Simulation summary

ωB97X-D3(BJ) run on gaseous ZnEt(NHMe)⁻, doublet, anion of: ethyl(methylamido)zinc (remark: the ion is at best metastable) finished: Zn Hirshfeld charge = -0.08 e, Hirshfeld (stockholder) charge of the coordinated ethyl group = -0.45 e, Hirshfeld charge on the methylamido ligand = -0.48 e, Hirshfeld Nα − Nβ for the Zn atom = 0.77, Hirshfeld spin population on the ethyl ligand = 0.15, Hirshfeld spin population on the methylamido ligand = 0.09
rev-vdW-DF2 run on CH3C(O)CHCCH2 adsorbed on Si-terminated PtSi(011) (axes b < a < c) (remark: this method missed its lab check on binding energies) finished: harmonic ΔG_ads at 200 °C, 10 Pa = -1.71 eV, harmonic ΔG_ads at 300 °C, 10 Pa = -1.39 eV, harmonic ΔG_ads at 400 °C, 10 Pa = -1.07 eV
HISS run on near-interfacial (V_O + 2 H) defect in the a-Al2O3/bixbyite In2O3(001) heterostructure, 4.7 Å from interface 1, on the bixbyite In2O3 side (remark: one site in one model; a metastable level in HSE06; the passivant doesn't stay bonded at the defect; the same calculation in HSE06 missed its lab check) finished: +4/+3 ionization level above the VBM of bixbyite In2O3 = 3.08 eV, +3/+2 ionization level above the VBM of bixbyite In2O3 = 2.11 eV
DFT (PBEsol) run on single NbOCl2 sheet adopting the NbOI2 crystal structure, at -2% strain along the halogen-bridged axis with the other axis held, relaxed from a polar start (remark: not checked against measurements) finished: VBM relative to the vacuum level above = -5.865 eV, conduction band edge with respect to the vacuum level above the slab = -5.140 eV
rev-vdW-DF2 run on step in which adsorbed Ir(CH2CHCH2) and adsorbed O react to give adsorbed Ir(CH2CCH2) and adsorbed OH on Ir(111) (remark: this method missed its lab check) finished: transition-state energy relative to the separately adsorbed reactants = 1.74 eV
r2SCAN on HSE06 geometries run on beta-Ga2O3 (C2/m), Mg on Ga's site next to a vacancy of O, charge 0, spin 1/2, on the O site with 3 Ga at a mean 1.91 Å and the Ga site with 6 O at a mean 2.00 Å, about C1 symmetry, nucleus: Mg with 5 O at 1.96 to 2.11 Å, part of the defect, 3.45 Å from the atom with the most spin (remark: this charge is never the stable one; the isotropic part lacks core polarization) finished: ²⁵Mg isotropic hyperfine coupling constant = -2.40 MHz, magnesium-25 anisotropic HFCC b defined by A∥ = a_iso + 2b = -0.46 MHz
r2SCAN+rVV10//rev-vdW-DF2 run on MoF6* on CH3-precovered Mo(110), 5.3 CH3 nm⁻², A = 1.12 nm² (remark: the same calculation in rev-vdW-DF2 missed its lab check on clean surfaces) finished: E_ads (negative if bound) = -3.20 eV
LDA on r2SCAN+rVV10 geometries run on a free-standing (100) film of 6 cation layers cut from polar orthorhombic (Pca21) Hf0.5Zr0.5O2, polar axis c, Hf and Zr in alternate planes, 1×2 cell, bare, doped with 1 La for Hf and 1 interstitial H per 51 Å² cell, dopants in the outermost cation layer at the face with the lower vacuum level before doping (remark: not checked against measurements; the doped film is only metastable) finished: dopant solution energy (H2O and hexagonal La2O3 consumed, monoclinic HfO2 formed) = -2.223 eV per La, change in vacuum level difference upon doping (initially higher-E_vac face minus initially lower-E_vac face) = 0.97 eV